Computed values

Task: estimate the r2SCAN, for the best-conducting or the mean polarisation result for tetragonal HfMoN (space group P4/nmm, tetragonal) (remark: above a zero of ε1 at 1.07 eV that is too damped to count).
Answer: energy of the lowest plasmon for the best-conducting or the mean polarisation 23.14 eV

Q: What does r2SCAN+rVV10 give for LaSeS (space group P21/c)?
A: The shear modulus is 42 GPa and the Young's modulus is 107 GPa.

Task: estimate the HSE06 with spin-orbit coupling result for high-pressure orthorhombic FeP4.
Answer: share of the conduction edge's spins on one axis in HSE06 100 %, spin splitting at the conduction edge in HSE06 36 meV, band gap with spin-orbit coupling in HSE06 1.80 eV, share of the valence edge's spins on one axis in HSE06 70 %, spin splitting at the valence edge in HSE06 0.000 meV and linear coefficient of the valence edge's spin splitting in HSE06 0.05 eV Å
As measured, FeP4 (monoclinic, P21/c) has a band gap of 0.32 eV (300 K, thermal gap, twice the resistivity activation energy, resistivity vs temperature).

Q: What does r²SCAN give for rhombohedral CsPbF3?
A: The theoretical band gap is 4.10 eV.